DFT (PBEsol) predicts that IrCo₂ in I4/mmm (at a pressure of 5 GPa) has a density of states within about 0.4 eV of the Fermi level of 1.329 states/eV per atom and a largest spin moment on one atom of 1.433 μB.

MACE-MPA-0 (machine-learned potential) gives HfSiCSn in P3m1 (remark: without LO-TO splitting) a top optical phonon of 716 cm-1.